At the DFT-LDA level, CdIn2Se2Te2 (C2) shows an atomic volume of 30.4 Å³/atom. At the revTPSS level, Ba3ZnP2Te (P4/mmm) (remark: doubtful: the gap is so narrow that the bands may be inverted) shows a harmonic average of the effective mass of holes over crystal directions of 0.385 m_0.